compound & symmetry & system & method & result \\
\hline
B3 AlAs & - & $\mathrm{P_{Al}}$ defect & DD-RSH-CAM & d$_{min}$(P–As), q = +2 2.38 Å; off-centre displacement of the P atom at charge +2 0.02 Å; d$_{min}$(P–As), q = +1 2.41 Å; off-centre displacement of the P atom at charge +1 0.03 Å; d$_{min}$(P–As), q = 0 2.43 Å; off-centre displacement of the P atom at charge 0 0.13 Å \\
zinc blende BAs & - & $\mathrm{P_{B}}$ defect & r2SCAN meta-GGA & d$_{min}$(P–As), q = +2 2.26 Å; off-centre displacement of the P atom at charge +2 0.03 Å; d$_{min}$(P–As), q = +1 2.27 Å; off-centre displacement of the P atom at charge +1 0.05 Å \\
CuAu-I Ga$_{0.5}$Al$_{0.5}$As & - & $\mathrm{P_{Al}}$ defect, alloy with an ordered atomic arrangement & HSE06 hybrid DFT & d$_{min}$(P–As), q = +2 2.37 Å; off-centre displacement of the P atom at charge +2 0.01 Å; d$_{min}$(P–As), q = 0 2.34 Å; off-centre displacement of the P atom at charge 0 1.34 Å \\
ordered In$_{0.75}$Al$_{0.25}$As & P$\bar{4}$3m, No. 215 & $\mathrm{P_{i}}$ defect, alloy with an ordered atomic arrangement & r2SCAN+rVV10 & d$_{min}$(P–As), q = +1 2.34 Å; d$_{min}$(P–As), q = 0 2.30 Å \\